formula  symmetry  system  functional  remark  result
amorphous ternary oxide containing gallium and zinc in a mole ratio of 2 to 1  -  Ga atom (bonded to 3 O and 1 H; to 4 O without the defect; 1.60 Å from the defect) at an O vacancy holding one H (charge +1; as H on metal; the missing O was bonded to 3 Ga; nearest metals Ga at 1.6 Å, Ga at 2.2 Å, Ga at 2.7 Å, Zn at 3.2 Å and Ga at 3.5 Å)  HSE06 on r2SCAN geometries  such values missed their lab check; a learned potential made the glass  quadrupole coupling C_Q of ⁷¹Ga 21.8 MHz
amorphous ternary oxide containing indium and gallium in a mole ratio of 1 to 1  -  O atom (bonded to 3 Ga; 3.22 Å from the defect) at an O vacancy (charge +2; the missing O was bonded to 2 In and 1 Ga; nearest metals In at 2.1 Å, In at 2.7 Å, Ga at 3.0 Å, Ga at 3.0 Å and Ga at 3.2 Å)  r²SCAN  such values missed their lab check; a learned potential made the glass; includes a lasting rearrangement of the glass  quadrupole coupling C_Q of ¹⁷O 6.23 MHz; field-gradient asymmetry η 0.38
α-AlF3(01-12) at its sixfold site  -  reaction Al* + 3 F* + HCOOH(g) → Al vacancy + AlF2(HCOO)(g) + HF(g) at a top Al atom (originally bonded to 6 F), 1.92 nm² cell  HSE06-D3(BJ)//r2SCAN+rVV10  r2SCAN+rVV10 missed its lab check on which materials etch  overall reaction energy per atom removed 4.96 eV
amorphous In-Ga oxide (In:Ga = 1:2)  -  O atom (bonded to 3 Ga; 3.27 Å from the defect) at interstitial H (charge -1; as a hydroxyl; nearest metals Ga at 2.5 Å, Ga at 2.6 Å, In at 2.8 Å, In at 3.0 Å and In at 3.1 Å)  LAK on r2SCAN geometries  such values missed their lab check; a learned potential made the glass; metals trap two of the electrons, and in HSE06 such forms are almost never as stable as charge +1; includes a lasting rearrangement of the glass  quadrupole coupling C_Q of ¹⁷O -3.12 MHz
short-circuited Ir(111)/Hf0.5Zr0.5O2(111)/Ir(111) capacitor with the film in the ferroelectric Pca2_1 phase  -  6 cation planes thick, ordered alloy, fcc Ir strained to fit the film, abrupt single-domain model, polarization counted from cubic fluorite, with 1 O added for each outermost cation at its top interface, at the bottom electrode  TASK on r2SCAN+rVV10 geometries  the same calculation in r2SCAN+rVV10 missed its lab check; includes any change in the interface's bonding  change in the electron barrier on polarization switching (pointing away from the electrode minus toward it) -0.12 eV
an O vacancy near the interface of orthorhombic HfO2(100) on amorphous SiO2  -  4.5 Å into the orthorhombic HfO2 from interface 2, at a site bonded to 3 Hf  TASK  one site in one model; a metastable level in HSE06; the same calculation in HSE06 missed its lab check  transition level above valence band of orthorhombic HfO2 (0/-1) 4.97 eV; transition level above valence band of orthorhombic HfO2 (-1/-2) 4.93 eV
V_O + F near the interface of a-ZrO2 on a-Al2O3  -  z = 0.1 Å into amorphous Al2O3, with z = 0 at interface 1  HSE06  one site in one model  net spin moment (charge state -1) 0.00 μB; length of the F atom's shortest bond, to Al (charge state -1) 1.790 Å; intrinsic atomic orbital (IAO) charge of the F atom (charge state -1) -0.53 e
the gas-phase oxidative addition Ru(chd)(CO)2 + PH3 → RuH(PH2)(chd)(CO)2  -  chd: 1,3-cyclohexadiene  ωB97X-D3(BJ)  a species has a lower, rearranged form; the path may end in a higher isomer of the product  Hirshfeld charge on the Ru in the product 0.28 e
ZrSiO4  I41/amd  C on Si's site  HSE06  -  zero phonon line (electron capture at charge +1) 5.14 eV; relaxation energy (electron capture at charge +1) 1.58 eV; mean phonon energy (electron capture at charge +1) 58 meV; lower bound on the Huang Rhys factor (electron capture at charge +1) 27.1; classical barrier to nonradiative capture (electron capture at charge +1) 2.00 eV; emission peak if radiative (electron capture at charge +1) 3.56 eV
the reactant complex of the gas-phase ligand exchange YCp3 + AlH3 → YHCp2 + AlH2Cp  -  singlet  PBE0-D3(BJ)//ωB97X-D3(BJ)  not checked against measurements  enthalpy at 298 K relative to the separated reactants -57.5 kJ/mol
amorphous multicomponent oxide with In, Ga and Zn cations in a mole ratio of 2:2:1  -  O atom (neighbours Zn at 1.94 Å (which has 4 O), In at 2.17 Å (5 O), In at 2.23 Å (6 O), In at 2.29 Å (6 O)), melt-quench model no. 1, without defects, 1 eV smearing, energy calibration from the experimental ZnO peak position  r2SCAN with a full core hole  not checked against measurements; a learned potential made the glass  peak cross-section of the O K-edge absorption (1st of 3 peaks) 0.94 Mb; peak cross-section of the O K-edge absorption (2nd of 3 peaks) 0.80 Mb; peak cross-section of the O K-edge absorption (3rd of 3 peaks) 0.84 Mb
Si dangling bond (backed by two N and one O) with an added CH3 near the Si4O5N2/Si(001) interface  -  z = 1.9 Å into amorphous Si4O5N2, with z = 0 at interface 1  HISS  one site in one model; the site was built around H, so may be tight; a lower structure may be missing; not checked against measurements  binding energy (positive if bound) relative to a free CH3 radical (charge 0 before and after) 3.67 eV; binding energy (positive if bound) relative to a free CH3 radical (Fermi level at the VBM of Si) 2.38 eV; binding energy (positive if bound) relative to a free CH3 radical (Fermi level at mid-gap of Si) 3.09 eV; binding energy (positive if bound) relative to a free CH3 radical (Fermi level at the CBM of Si) 3.67 eV
RuCl(CO)3* → Ru(CO)3* + Cl* on Al/Ru-terminated RuAl(110)  -  -  rev-vdW-DF2  this method puts whole depositions too far uphill  reaction energy (each species adsorbed separately) 0.15 eV
manganese-doped 4H-SiC (P6_3mc) containing 1.3×10²¹ cm⁻³ of substitutional Mn_Si (2.78% of that sublattice)  -  periodic neutral impurity centers of 3m symmetry, pseudo-cubic site with a first shell of 4 C, pristine r2SCAN lattice vectors, non-SOC calculation  LAK on r2SCAN geometries  not checked against measurements; another form is close in energy, and other methods may prefer it  mean energy of the minority-spin Mn d level in the conduction band (above the valence band edge) 3.14 eV; bottom of the minority-spin Mn d level in the conduction band (above the valence band edge) 2.78 eV; top of the minority-spin Mn d level in the conduction band (above the valence band edge) 3.52 eV; filling of the minority-spin Mn d level in the conduction band 0.0 %; share on Mn of the minority-spin Mn d level in the conduction band 75 %
amorphous Al3O3N  -  reaction Al-O + NH3 → Al-NH2 + H-O of one molecule with one Al-O bond, at one 1.77 Å bond picked as typical, with the attacked Al bonded to 3 O and 1 N, and the leaving O to 3 Al at angles of 112° and 114° to the bond  r2SCAN+rVV10  a learned potential made the glass; other bonds change too; the attacked bond doesn't fully break  zero-point correction to the reaction energy (from the free gas and the empty glass) 0.15 eV
diamond cubic Si  Fd-3m  B on Si's site next to interstitial Ni, charge 0, spin 1/2, about Cs symmetry, nucleus: B with 4 Si at 2.07 to 2.17 Å and 1 Ni at 2.10 Å, part of the defect, 2.1 Å from the atom with the most spin  PBEsol on HSE06 geometries  another electronic state than HSE06's; the sign means little, as η is near 1  quadrupole coupling eQVzz/h of ¹¹B -0.36 MHz
Y2O3 with an amorphous structure  -  one triplet O2 molecule, bottleneck of one cell, centre to nearest atom in the undisturbed glass: 1.78 Å, closest contact: O–O 2.12 Å, transition state  r2SCAN+rVV10  a learned potential made the glass; bonds of the glass change; the search can miss sites where the gas takes an electron or reacts; for the intact gas, which may also react with the glass; the gas reacts beyond the saddle; the gas is partly an ion, which semilocal DFT favours; some of the gas's spin passes to the glass; a lower path may be missing; the top is approximate, as no saddle converged  harmonic wavenumber of the guest with the glass held still (highest mode) 950 cm-1; harmonic wavenumber of the guest with the glass held still (2nd highest mode) 420 cm-1; harmonic wavenumber of the guest with the glass held still (3rd highest mode) 410 cm-1; harmonic wavenumber of the guest with the glass held still (4th highest mode) 310 cm-1; harmonic wavenumber of the guest with the glass held still (5th highest mode) 230 cm-1
a-HfO2 with F coverage of 6.7 nm⁻²  -  O atom (bonded to 2 H, and to Hf of the surface; donating an H bond to F) of intact adsorbed H2O, surface concentration Γ = 0.84 nm⁻²  r2SCAN on r2SCAN+rVV10 geometries  one small patch, and a learned potential made the glass; the surface is metastable, as it has a lower form; a bond of the surface opens  Bader charge of O (ground state) -1.30 e; Bader charge of O (with the core hole, counting its charge) -0.90 e; adsorbate's gain of Bader electrons with the core hole (which overstates the charge transfer) 0.17
Si diffusion along the Σ3(112)[1-10] symmetric tilt GB in fcc Ir  -  -  PBEsol  the same calculation in r2SCAN missed its lab check  activation energy including any defect formation (along [1-10]) 2.49 eV; activation energy including any defect formation (along [11-1]) 3.00 eV
diamond (carbon)  -  Sc on a lattice site, charge 0, spin 1/2, about Cs symmetry, nucleus: C with 3 C at 1.46 to 1.51 Å and 1 Sc at 1.86 Å, with the most spin, mean of 2 alike  r2SCAN on HSE06 geometries  in a test radical the isotropic part was over 25% off the all-electron value  isotropic ¹³C hyperfine coupling a 56.5 MHz; axial ¹³C hyperfine coupling b (A∥ = a + 2b) 39.5 MHz
cubic zinc(II) sulfide  -  Cu at an interstitial site  r²SCAN  -  distance from the Cu atom to its nearest neighbour, S (charge -1) 2.18 Å
α-cristobalite SiO2(101) surface with 4.9 single silanol groups per nm²  -  O atom (in C4H10GaO3; bonded to 2 O) of the adsorbed product of the step O-GaEt2* + O3 → O-GaEt(OOOEt)* (earlier: GaEt3 binds at O-H and loses Et as C2H6), surface concentration Γ = 0.61 nm⁻²  HSE06 ΔSCF on r2SCAN+rVV10 geometries  not checked against measurements; the product may have lower forms; less sure, as electrons probably drifted into a level that the hole pulls down  core-level O 1s binding-energy shift (relative to O bonded to 2 O in gaseous O3) -7.50 eV
elemental ruthenium  P63/mmc  copper atoms randomly occupying ruthenium lattice sites, c = 12.0/100 per lattice site  PBEsol  -  root-mean-square displacement of the atoms from their lattice sites 0.03 Å; largest principal strain against the perfect crystal at equal volume (in any cell, uncertain by up to 2 points) 0.4 %
reaction Rh(CH2CHCHCH2)(Cp)* → Rh(CH2CHCHCH)(Cp)* + H* on Rh(111) precovered with 10.2 O per nm²  -  1.57 nm² of surface per periodic cell  harmonic transition-state theory on r2SCAN+rVV10//rev-vdW-DF2  the same calculation in rev-vdW-DF2 missed its lab check on clean surfaces' barriers; any barrier to entering the layer is left out; the slab's lower magnetic state isn't used; may be too fast, as any rise to the separated fragments isn't counted  log10 of the reaction probability per collision from the gas (300 °C, if the layer doesn't block it) -0.1